| compound | system | functional | shortest Te-N distance (center to ligand) [Å] | longest Te-N distance (center to ligand) [Å] | N-Te-N angle [degrees] |
|---|---|---|---|---|---|
| gaseous Te(NH2)2⁺ | doublet, cation of: diamidotellurium | ωB97X-D3(BJ) | 1.929 | 1.950 | 93 |